DFT results

| formula | symmetry | case | theory | remark | E_vac − EF [eV] | lab value |
|---|---|---|---|---|---|---|
| (001)-oriented Al2Ti surface | I41/amd, no. 141 | t_film = 6.0 Å | PBE | - | 4.2 | - |
| MoTaSe4 | Cm, no. 8 | atomically thin sheet, 1L nanosheet | PBE+D3(BJ) | - | 5.4 | - |
| (110)-oriented AlCuCo surface | I4mm, no. 107 | t_film = 4.0 Å | WC | - | 4.4 | - |
| (11-20)-oriented Ti4CN3 surface | R-3m, no. 166 | t_film = 7.5 Å | PBE | - | 3.3 | - |
| RuSc | - | film with its surfaces parallel to the (110) planes, ~9 Å thick, outermost Sc replaced by Zr | PBE+SOC | - | 4.2 | - |
| (0001)-oriented Ge surface | P63/mmc, no. 194 | t_film = 12.4 Å | r²SCAN+SOC | - | 4.1 | Ge (Fd-3m): work function 4.4 eV (300 K) |
| (10-10)-oriented Sn2CuAu surface | P-3m1, no. 164 | t_film = 3.7 Å | PBEsol | - | 4.4 | - |
| (11-20)-oriented rhombohedral Bi surface | R-3m, no. 166 | t_film = 9.2 Å | PBE | - | 4.0 | Bi (R-3m): work function 4.4 eV (average of many determinations) |
| (100)-oriented CuSe2 surface | Pnnm, no. 58 | t_film = 5.1 Å | PBE | - | 5.1 | - |
| (110)-oriented B2 MgAu surface | - | t_film = 9.2 Å | PBE+D3 | - | 4.0 | - |
| (10-10)-oriented beta-Sn3N4 surface | - | t_film = 7.6 Å | LDA | - | 6.2 | - |
| PtCu2 | I4/mmm | (100) surface, 6.9 Å film | r2SCAN | - | 4.5 | - |
| Sc2Ge2S5 | - | As dopant on a S site (next to 3 Sc) in a sheet, 1 of 20 replaced | PBEsol | doubtful | 6.3 | - |
| (001)-oriented ZnAgCa surface | C2/m, no. 12 | t_film = 21.1 Å | PBEsol | - | 3.0 | - |
| (11-20)-oriented NbTaC2 surface | P-6m2, no. 187 | t_film = 11.0 Å | PBE | - | 4.0 | - |
| TiCrC2 | R-3m | (11-20) surface, 4.4 Å film | r2SCAN | - | 4.3 | - |
| (001)-oriented AuPt3 surface | C2/c, no. 15 | t_film = 9.1 Å | PBE | - | 5.5 | - |
| NiCuAl | Cm | (010) surface, 6.8 Å film | r2SCAN | - | 4.4 | - |
| β-MoGe2 | I4/mmm | (110) surface, 4.7 Å film | PBEsol | - | 4.5 | - |
| (110)-oriented bcc K surface | - | t_film = 11.1 Å | r2SCAN | doubtful: the k-mesh, or the interpolation on it, may be too coarse | 2.5 | work function 2.39 eV (single crystal, (110) face) |
| W2Ta | - | film with its surfaces parallel to the (001) planes, ≈14-Å-thick layer, film plane {110} in the underlying cubic frame, outermost W exchanged for Re | AM05 | - | 4.3 | - |
| (110)-oriented Al2RhIr surface | P4/mmm, no. 123 | t_film = 8.4 Å | r2SCAN | - | 5.0 | - |
| TiCu2 | - | (001) film, about 9 Å thick (on the ordered crystal's own axes), with Ru for the outermost Cu | PBEsol | - | 4.6 | - |
| (001)-oriented orthorhombic NiSi surface | Pnma, no. 62 | t_film = 11.0 Å | PBE | - | 4.4 | NiSi (Pnma): work function 4.82 eV |
| AgPb | - | (110) film, about 13 Å thick, with Hg for the outermost Ag | r2SCAN | - | 4.1 | - |
| HfTaN2 | P-6m2 | (11-20) surface, 4.6 Å film | PBE | - | 3.9 | - |
| (001)-oriented In2PtSr surface | Cmcm, no. 63 | t_film = 3.9 Å | PBEsol | - | 3.7 | - |
| CuNi2Co2 | - | film with its surfaces parallel to the (001) planes, ~12 Å thick, indexed on the ordered crystal's axes, outermost Co replaced by Pt | PBEsol | - | 5.5 | - |
| (010)-oriented FeCo surface | Imma, no. 74 | t_film = 4.0 Å | PBEsol | - | 4.9 | - |
| CuO | - | film with its surfaces parallel to the (101) planes, thickness ≈ 8 Å | r2SCAN | doubtful: the cells may be in different spin or electronic states, so their differences needn't come from the stated change | 5.4 | - |
| (11-20)-oriented Bi4Te2Se surface | R-3m, no. 166 | t_film = 11.0 Å | HSE06 | - | 4.2 | - |
| (100)-oriented TaSi2 surface | I4/mmm, no. 139 | t_film = 9.8 Å | PBEsol | - | 4.7 | TaSi2 (P6222): work function 4.71 eV (298 K) |